Calculated properties

* RuTl<sub>2</sub>Br<sub>2</sub>F<sub>4</sub> (P-1): r2SCAN maximum spin moment within an atomic sphere 1.12 μ_B
* W-Mo-Al compound W<sub>5</sub>Mo<sub>6</sub>Al (Immm): r2SCAN CIELAB lightness L* 80, CIE 1976 a* coordinate 1, CIELAB yellow-blue coordinate b* 3, metric chroma C*<sub>ab</sub> 3
* ScCrIr<sub>2</sub>Sb<sub>2</sub> (scandium chromium iridium antimonide) (Pmn2<sub>1</sub>): r2SCAN magnitude of e²qQ/h at the Cr site 1.15 MHz, frequency of the uppermost Cr NQR line 0.631 MHz
* La-Mg-Co compound La<sub>8</sub>Mg<sub>3</sub>Co<sub>2</sub> (C2/m): r2SCAN cell volume per atom 29.6 Å³ per atom
* Fe-Pd-Ag compound FePd<sub>6</sub>Ag (P4/mmm): r2SCAN cell volume per atom 14.9 Å³ per atom
* Pd<sub>6</sub>SnTe (palladium tin telluride) (P4/mmm): r2SCAN average Bader charge of Pd -0.19 e, average Bader charge of Sn 0.89 e, average Bader charge of Te 0.26 e
* K<sub>3</sub>Tl<sub>5</sub>Br<sub>8</sub> (potassium thallium bromide) (R-3m): r2SCAN+rVV10 conduction-band effective mass 0.51 mₑ
* KAsO<sub>2</sub> (Pbcm): r2SCAN splitting of the top two valence bands 0.00 eV
* BiTa<sub>3</sub>O<sub>9</sub> (bismuth tantalum oxide) (P2<sub>1</sub>/m): r2SCAN bulk modulus (K) 117 GPa
* CrF<sub>4</sub> (chromium fluoride) (C2/c): r2SCAN+U+rVV10 ∂E<sub>g</sub>/∂p -9.8 meV/GPa, calculated V(dE_g/dV) 0.23 eV, calculated direct band gap deformation potential ∂E<sub>g</sub>,dir/∂ln V 0.31 eV, volume scaling exponent of the magnetic moment 0.03, bulk modulus (K) 23.6 GPa
* TaCr<sub>3</sub>Ga<sub>2</sub>C<sub>2</sub> (tantalum chromium gallium carbide) (P3m1): r2SCAN plasma energy ħω_p 2.63 eV, RMS Fermi velocity 3.75 ×10⁵ m/s, ρλ 29.0 ×10⁻¹⁶ Ω m², lowest plasma frequency ω<sub>p</sub> 1.00 eV, largest intraband plasma frequency 3.14 eV, ρλ product along the best axis 20.3 ×10⁻¹⁶ Ω m²
* Th-Tl compound Th<sub>2</sub>Tl (I4/mcm): r2SCAN imaginary dielectric function ε<sub>2</sub> (interband only) at 3 eV 9.1, imaginary dielectric function ε<sub>2</sub> (interband only) at 5 eV 9.3
* W<sub>2</sub>AgO<sub>2</sub>Br<sub>6</sub> (Cm): HSE06 maximum absolute site-projected moment within W spheres 0.65 μ_B, maximum absolute site-projected moment within O spheres 0.10 μ_B
* Sr<sub>2</sub>TiPt<sub>4</sub>Ge<sub>3</sub> (strontium titanium platinum germanide) (P-4m2): r2SCAN resistivity–mean free path product along the worst axis 74.7 ×10⁻¹⁶ Ω m²
* Rb<sub>2</sub>PoSe<sub>4</sub> (C2/m): r2SCAN+rVV10 shifted to the HSE06 gap refractive index at 589 nm nearly normal to the bc plane 3.17, refractive index n<sub>b</sub> at 589 nm 3.31, n (λ = 589 nm, E at 5° to c) 3.42
* In<sub>2</sub>Mg<sub>2</sub>Se<sub>4</sub>S (P-3m1): r2SCAN+rVV10 bulk modulus K 38 GPa
* Sc-Hf-Al compound Sc<sub>9</sub>HfAl<sub>2</sub> (P4/mmm): r2SCAN magnitude of m<sub>s</sub>(Hf) with SOC 0.20 μ_B
* CsErZnTe<sub>3</sub> (cesium erbium zinc telluride) (Cmcm): r2SCAN+rVV10 bulk/shear modulus ratio 1.53, longitudinal wave velocity 2.74 km/s, S-wave velocity V<sub>S</sub> 1.62 km/s, average sound velocity 1.79 km/s, Debye characteristic temperature 163 K, minimum lattice thermal conductivity 0.31 W/mK
* Ta-W-Co compound Ta<sub>2</sub>WCo<sub>9</sub> (P4/mmm): r2SCAN magnetization M 0.37 μB/atom
* V<sub>2</sub>CuAg<sub>2</sub>BaO<sub>8</sub> (P-1): r2SCAN bulk/shear modulus ratio 3.37, longitudinal wave velocity 4.34 km/s, S-wave velocity V<sub>S</sub> 2.00 km/s, average sound velocity 2.26 km/s, Debye characteristic temperature 281 K, minimum lattice thermal conductivity 0.81 W/mK
* Rb<sub>2</sub>CsSbBr<sub>6</sub> (P2<sub>1</sub>/c): r2SCAN+rVV10 cell volume per atom 39.3 Å³ per atom
* InZr<sub>2</sub>N MAX phase: r2SCAN ⟨ε<sub>2</sub>^inter⟩ (800–2500 nm) 27
* Sc-Au-Zn-In compound Sc<sub>2</sub>Au<sub>4</sub>ZnIn (R-3m): r2SCAN imaginary dielectric function ε<sub>2</sub> (interband only) at 3 eV 11, imaginary dielectric function ε<sub>2</sub> (interband only) at 5 eV 9.1
* Ca-Ni-Sn compound CaNi<sub>4</sub>Sn<sub>12</sub> (Im-3): r2SCAN N(E<sub>F</sub>) with SOC 0.43 per eV per atom